SnGeSe2 (Pmn21), I substituting for Se (next to 3 Sn), 1 in 16 / rev-vdW-DF2 / cell length a: 4.023 Å / lattice constant b: 11.55 Å / unit-cell edge length c: 4.410 Å / ⟨dNN⟩ (dopant site, 3-fold coordination): 3.171 Å / relative change in mean atomic volume: 0.775 %
ordered Sn0.5Si0.5O2 (P-42_1m, No. 113) / DFT (PBE) / atomic volume: 10.2 Å³ per atom
Cs2HF (R-3m, No. 166) / DFT (PBE) / CBM effective mass: 0.55 mₑ
SnTiSrBaO6 (Pmm2, No. 25) / DFT (LDA) / ΔEf: -3.04 eV/atom
Ga2SiTe (P3m1, No. 156), (11-20) face, 4.1 Å film / HSE06+D3(BJ) / computed Eg (direct): 2.192 eV
ordered Sn0.5Ge0.5STe0.25Se0.75, 2D sheet / PET-MAD-S 1.6 (machine-learned potential) / ΔEf: -0.26 eV/atom
corundum-type Ti2O3 (R-3c), (10-11) surface, 8.3 Å film / MACE-MPA-0 (machine-learned potential) / surface energy σ: 1.23 J/m²
Al2CuIr (P4/mmm, No. 123), (110) face, 8.4 Å film / PET-OMAD-S (machine-learned potential) / surface energy σ: 1.47 J/m²
Zn3Se2S (Imm2, No. 44) / DFT (r2SCAN) / computed width of the largest electronic gap close to EF: 1.906 eV / computed highest occupied to lowest unoccupied eigenvalue gap: 1.906 eV
LiAl (lithium aluminide) (R-3m, No. 166), under +2% of biaxial strain in the (111) plane / WC / average DOS within approximately ±0.4 eV of the Fermi level: 0.186 states/eV per atom
Ni3PtAs8 (R-3) / DFT (PBEsol) / ΔEf: -0.35 eV/atom
As2Se2S, 2D sheet / WC (remark: doubtful: it includes the strain energy of another functional's geometry) / ΔE_mix vs. isostructural 2D As2Se3 and 2D As2S3: -5.497 meV per atom
MoS2 (molybdenum disulphide), neutral missing sulfur atom (VS) in a sheet, 36-atom cell / hybrid DFT (HSE06) / E_vac − E_VBM: 6.26 eV
SnCuO2 (P4mm, No. 99), 2D sheet, 2 layers / DFT (PBEsol) (remark: doubtful) / work function: 4.86 eV
cubic nickel(II) oxide, (110) face, 7.4 Å film / rigid-ion Morse (force field) (remark: not the ground state) / surface energy σ: 2.07 J/m²
TiWO4 (Cmmm, No. 65), (010) face, 10.3 Å film / DFT (PBEsol) / avg. NN distance rNN: 1.934 Å / film thickness measured between the outermost atomic centers: 9.649 Å / minimum atomic pair distance r_min: 1.840 Å